Computed values

Within transition-state theory on PBEsol with r2SCAN+rVV10's prefactor, a lone Mo adatom on the Si-alloyed Al(111) surface, with Si in 25% of top-layer sites (remark: not checked against measurements; the adatom is metastable, as it's lower once it enters or rearranges the surface; the added element's arrangement is assumed; the prefactor is assumed, and may be tenfold off) is found to have a rate constant kex(25 °C) per path for exchange with a surface atom of 1.4e+10 s⁻¹, a rate constant kex(100 °C) per path for exchange with a surface atom of 5.2e+10 s⁻¹ and a rate constant kex(250 °C) per path for exchange with a surface atom of 2.3e+11 s⁻¹.
Within transition-state theory on PBEsol with r2SCAN+rVV10's prefactor, a single Sn adatom on Cu(100) (remark: the same calculation in r2SCAN+rVV10 missed its lab check on barriers; the prefactor is assumed, and may be tenfold off) is found to have a rate constant kex(25 °C) per path for exchange with a surface atom of 0.0075 s⁻¹, a rate constant kex(100 °C) per path for exchange with a surface atom of 6.2 s⁻¹, a rate constant kex(250 °C) per path for exchange with a surface atom of 13000 s⁻¹ and a rate constant kex(400 °C) per path for exchange with a surface atom of 900000 s⁻¹.